GGA-PBEsol gives neutral V_Ti in Ti₄Co₇Ge₆ [Im3̄m] (34-atom cell) a mean outward shift of the defect site's first shell of neighbours of -0.044 Å and a largest shift of a host atom of 0.133 Å. GGA-PBEsol gives a neutral W-on-Si antisite (site 2 of 3) in HfWSn2Si4O16 [P-4m2] (24-atom cell) a mean outward shift of the defect site's first shell of neighbours of 0.219 Å and a largest shift of a host atom of 0.758 Å. GGA-PBEsol predicts that neutral V_Na in O3-NaCoO₂ [R3̄m] (28-atom cell) has a mean outward shift of the defect site's first shell of neighbours of 0.032 Å and a largest shift of a host atom of 0.101 Å. GGA-PBEsol predicts that neutral V_Sc (site 2 of 2) in ordered ScGa₀.₅Al₀.₅S₃ [R3] (30-atom cell) has a mean outward shift of the defect site's first shell of neighbours of -0.048 Å and a largest shift of a host atom of 0.253 Å. GGA-PBEsol gives neutral V_In (next to 3 As and 1 Sb) in ordered InAs₀.₅Sb₀.₅ [R3m] (32-atom cell) a mean outward shift of the defect site's first shell of neighbours of -0.377 Å and a largest shift of a host atom of 0.865 Å. GGA-PBEsol gives a neutral Cd vacancy in CsYCdSe3 [Cmcm] (36-atom cell) a mean outward shift of the defect site's first shell of neighbours of -0.278 Å and a largest shift of a host atom of 0.353 Å. GGA-PBE gives neutral V_Se in CuGaSSe [Cc] (under +0.75% of biaxial strain in the (001) plane ({001} on the underlying tetragonal axes), 32-atom cell) a mean outward shift of the defect site's first shell of neighbours of 0.035 Å and a largest shift of a host atom of 0.617 Å. GGA-PBE gives neutral V_Si (next to 1 Ni and 3 Ru) in Mo₃RuNi₂Si₃ [P3m1] (36-atom cell) a mean outward shift of the defect site's first shell of neighbours of -0.359 Å and a largest shift of a host atom of 1.267 Å. GGA-PBEsol predicts that neutral V_Hf in Hf₂Ge [I4/mcm] (24-atom cell) has a mean outward shift of the defect site's first shell of neighbours of -0.005 Å and a largest shift of a host atom of 0.178 Å. r²SCAN predicts that neutral V_Se in ordered CdS₀.₅Se₀.₅ [R3̄m] (28-atom cell) has a mean outward shift of the defect site's first shell of neighbours of 0.158 Å and a largest shift of a host atom of 0.160 Å. PBE+D3(BJ) gives a neutral S vacancy in ZrTiS2Se2 [P-3m1] (24-atom cell) a mean outward shift of the defect site's first shell of neighbours of 0.035 Å and a largest shift of a host atom of 0.035 Å. GGA-PBEsol gives neutral V_In (11-fold site) in In₂Bi [P6₃/mmc] (36-atom cell) a mean outward shift of the defect site's first shell of neighbours of -0.060 Å and a largest shift of a host atom of 0.102 Å. GGA-PBEsol gives neutral Al_Ga (6-fold site) in ordered In₀.₅GaAl₀.₅O₃ [Cm] (30-atom cell) a mean outward shift of the defect site's first shell of neighbours of -0.059 Å and a largest shift of a host atom of 0.087 Å. GGA-PBE predicts that a neutral Si vacancy (site 2 of 3) in Ge3Si3N8 [Pm] (42-atom cell) has a mean outward shift of the defect site's first shell of neighbours of 0.100 Å and a largest shift of a host atom of 0.261 Å. GGA-PBEsol gives neutral V_Sn in δ-AuSn [P6₃/mmc] (32-atom cell) a mean outward shift of the defect site's first shell of neighbours of 0.042 Å and a largest shift of a host atom of 0.114 Å. rVV10 gives neutral V_S (site 3 of 5) in TaSn₄S₁₀ [P3̄m1] (45-atom cell) a mean outward shift of the defect site's first shell of neighbours of -0.049 Å and a largest shift of a host atom of 0.112 Å. GGA-PBEsol gives a neutral In vacancy in chalcopyrite CuInSe2 [I-42d] (32-atom cell) a mean outward shift of the defect site's first shell of neighbours of -0.199 Å and a largest shift of a host atom of 0.214 Å. GGA-PBEsol predicts that neutral V_Cu in W₂NiCuAl₄ [P4/mmm] (32-atom cell) has a mean outward shift of the defect site's first shell of neighbours of -0.008 Å and a largest shift of a host atom of 0.019 Å. GGA-PBEsol predicts that neutral V_Cr in α-Cr₂O₃ (40-atom cell) has a mean outward shift of the defect site's first shell of neighbours of 0.099 Å and a largest shift of a host atom of 0.129 Å. GGA-PBEsol predicts that neutral V_N (next to 2 Hf and 4 Ti) in ordered Hf₀.₂Ti₀.₈N [C2/m] (30-atom cell) has a mean outward shift of the defect site's first shell of neighbours of 0.068 Å and a largest shift of a host atom of 0.105 Å. GGA-PBEsol predicts that neutral Sb_Cd (4-fold site) in SrCd₂PSb [P3m1] (30-atom cell) has a mean outward shift of the defect site's first shell of neighbours of 0.164 Å and a largest shift of a host atom of 0.169 Å. GGA-PBEsol predicts that neutral V_Cs in Cs₂NaAlCl₆ [Fm3̄m] (30-atom cell) has a mean outward shift of the defect site's first shell of neighbours of 0.034 Å and a largest shift of a host atom of 0.102 Å. r2SCAN+rVV10 gives neutral Ge_Sn (next to 2 Se and 1 Te) in ordered Sn₀.₅Ge₀.₅Se₀.₅Te₀.₅ [Pm] (32-atom cell) a mean outward shift of the defect site's first shell of neighbours of -0.093 Å and a largest shift of a host atom of 0.114 Å. GGA-PBEsol gives a neutral Mo vacancy in MoWO6 [P4mm] (32-atom cell) a mean outward shift of the defect site's first shell of neighbours of -0.397 Å and a largest shift of a host atom of 1.690 Å. GGA-PBEsol predicts that neutral V_Ru (site 2 of 2) in Ru₃IrO₈ [C2/m] (24-atom cell) has a mean outward shift of the defect site's first shell of neighbours of 0.187 Å and a largest shift of a host atom of 0.275 Å. GGA-PBEsol gives neutral V_Ge (site 4 of 5) in ordered Ge₀.₆₂₅Si₀.₃₇₅ [P1] (32-atom cell) a mean outward shift of the defect site's first shell of neighbours of -0.391 Å and a largest shift of a host atom of 0.494 Å. GGA-PBE predicts that neutral V_O (next to 2 Si) in GeSiN₂O [Cm] (30-atom cell) has a mean outward shift of the defect site's first shell of neighbours of -0.227 Å and a largest shift of a host atom of 0.234 Å. GGA-PBE predicts that neutral Lu_Au in B2 LuAu (32-atom cell) has a mean outward shift of the defect site's first shell of neighbours of 0.140 Å and a largest shift of a host atom of 0.242 Å. GGA-PBE gives neutral V_As (site 1 of 5) in ordered In₀.₈Al₀.₂As [Cm] (30-atom cell) a mean outward shift of the defect site's first shell of neighbours of -0.046 Å and a largest shift of a host atom of 0.867 Å. GGA-PBEsol gives neutral Zn_Te in ordered Cd₀.₅Zn₀.₅Te [P4̄m2] (32-atom cell) a mean outward shift of the defect site's first shell of neighbours of -0.183 Å and a largest shift of a host atom of 0.795 Å. GGA-PBE predicts that neutral V_Cu in hexagonal delafossite CuScO₂ (32-atom cell) has a mean outward shift of the defect site's first shell of neighbours of 0.102 Å and a largest shift of a host atom of 0.102 Å. GGA-PBEsol predicts that a neutral Ge vacancy (next to 6 Pd and 3 Ti) in TiPdGe [P31m] (27-atom cell) has a mean outward shift of the defect site's first shell of neighbours of -0.184 Å and a largest shift of a host atom of 0.327 Å.